According to PBE, CdMg3S4 (#215) has an atomic volume of 23.8 Å^3/atom. At the SevenNet-0 (machine-learned potential) level, PbZrSr2O6 (#87) shows an atomic volume of 14.9 Å^3/atom.